| Formula | Space group | System | Functional | Remark | Surface formation energy [J m-2] |
|---|---|---|---|---|---|
| HfPdIn | P-62m | (10-10) surface, 19.7 Å film | hybrid DFT (HSE06) | doubtful: it includes the strain energy of another functional's geometry | 1.79 |
| Mg3WO6 | P21/c | (001) surface, 11.3 Å film | rev-vdW-DF2 | doubtful: it includes the strain energy of another functional's geometry | 1.42 |
| MgCdZn2Te4 (11-20) surface | No. 156 | 11.0 Å film | hybrid DFT (HSE06) | - | 0.22 |
| Ca2Sn2AsP | P4mm | (110) surface, 11.8 Å film | WC | doubtful: it includes the strain energy of another functional's geometry | 0.53 |
| La2AgCu (100) surface | No. 31 | 4.7 Å film | HISS+SOC | doubtful: it includes the strain energy of another functional's geometry | 0.91 |
| Pd2AgCu3 (101) surface | No. 123 | 8.5 Å film | DFT (r2SCAN) | - | 1.69 |
| Ti2TaGe2 (100) surface | No. 127 | 6.8 Å film | DFT (r2SCAN) | - | 2.48 |
| Sc2Ru3Al (010) surface | No. 65 | 13.1 Å film | hybrid DFT (HSE06) | doubtful: it includes the strain energy of another functional's geometry | 2.07 |
| MgZn2Se2Te | Imm2 | (100) surface, 6.2 Å film | HISS | doubtful: it includes the strain energy of another functional's geometry | 0.38 |
| SrGa2Si2 (11-20) surface | No. 164 | 4.2 Å film | DFT (r2SCAN) | - | 0.74 |
| Ta2WMo2 (010) surface | No. 42 | 4.6 Å film | PET-MAD-S 1.6 (machine-learned potential) | - | 2.81 |
| ScPt5Zn4 (101) surface | No. 123 | 11.4 Å film | PET-OMat-S (machine-learned potential) | - | 1.49 |